Calculated properties

## Zr3GeO (space group No. 63)
r2SCAN meta-GGA results
occupation n_2p per O atom: 4.8
occupied O 2p band center relative to the Fermi level: -7.04 eV

## Nb6SbTe (space group No. 200)
r2SCAN meta-GGA results
occupation n_5s per Te atom: 1.5
occupied Te 5s band center relative to the Fermi level: -13.62 eV
occupation n_5p per Te atom: 3.9
occupied Te 5p band center relative to the Fermi level: -5.83 eV

## Ba2NiP2 (space group No. 12)
r²SCAN+rVV10 results
occupation n_5p per Ba atom: 6.0
occupied Ba 5p band center relative to the Fermi level: -13.39 eV
occupation n_3d per Ni atom: 9.0
occupied Ni 3d band center relative to the Fermi level: -1.57 eV
occupation n_3p per P atom: 4.4
occupied P 3p band center relative to the Fermi level: -2.46 eV

## FeTiIrO6 (space group No. 163)
r²SCAN+U results
occupation n_3d per Fe atom: 5.6
occupied Fe 3d band center relative to the Fermi level: -6.91 eV
occupation n_3d per Ti atom: 1.9
occupied Ti 3d band center relative to the Fermi level: -4.64 eV
occupation n_5d per Ir atom: 6.4
occupied Ir 5d band center relative to the Fermi level: -4.64 eV

## C11H17NO4 (space group No. 9)
r²SCAN+rVV10 results
occupation n_2p per N atom: 4.0
VBM-referenced center of mass of the occupied N 2p partial DOS: -5.22 eV

## C12H12CoN2O6V2 (space group No. 2)
r²SCAN+rVV10 results
occupation n_3d per V atom: 3.0
VBM-referenced center of mass of the occupied V 3d partial DOS: -4.76 eV
occupation n_2p per C atom: 2.7
VBM-referenced center of mass of the occupied C 2p partial DOS: -5.55 eV
occupation n_2p per O atom: 4.8
VBM-referenced center of mass of the occupied O 2p partial DOS: -3.92 eV

## La3Pt2Ge4 (space group No. 12)
r2SCAN meta-GGA results
occupation n_5d per La atom: 2.1
occupied La 5d band center relative to the Fermi level: -2.52 eV
occupation n_4f per La atom: 0.2
occupied La 4f band center relative to the Fermi level: -1.84 eV
occupation n_5d per Pt atom: 8.9
occupied Pt 5d band center relative to the Fermi level: -3.72 eV

## Ag2SiAs2 (space group No. 122)
r2SCAN meta-GGA results
occupation n_4d per Ag atom: 9.8
VBM-referenced center of mass of the occupied Ag 4d partial DOS: -4.59 eV
occupation n_3p per Si atom: 2.5
occupation n_4s per As atom: 1.6
VBM-referenced center of mass of the occupied As 4s partial DOS: -11.59 eV
occupation n_4p per As atom: 3.9

## CuSn2TeS3 (space group No. 166)
r²SCAN+rVV10 results
occupation n_3d per Cu atom: 9.7
VBM-referenced center of mass of the occupied Cu 3d partial DOS: -2.17 eV
occupation n_5s per Sn atom: 1.4
VBM-referenced center of mass of the occupied Sn 5s partial DOS: -7.30 eV
occupation n_5p per Sn atom: 1.9
occupation n_5s per Te atom: 1.8

## YSc2Ga9 (space group No. 123)
r2SCAN meta-GGA results
occupation n_4d per Y atom: 2.5
occupied Y 4d band center relative to the Fermi level: -2.80 eV
occupation n_3d per Sc atom: 2.1
occupied Sc 3d band center relative to the Fermi level: -2.24 eV
occupation n_4s per Ga atom: 1.1
occupied Ga 4s band center relative to the Fermi level: -6.31 eV

## CaSnGe2O6 (space group No. 15)
r2SCAN meta-GGA results
occupation n_4p per Ge atom: 1.0
VBM-referenced center of mass of the occupied Ge 4p partial DOS: -5.98 eV
occupation n_2p per O atom: 5.1
VBM-referenced center of mass of the occupied O 2p partial DOS: -4.29 eV

## 1H-CaAlSi
r2SCAN meta-GGA results
occupation n_3p per Al atom: 2.6
occupied Al 3p band center relative to the Fermi level: -3.49 eV
occupation n_3p per Si atom: 3.5
occupied Si 3p band center relative to the Fermi level: -3.16 eV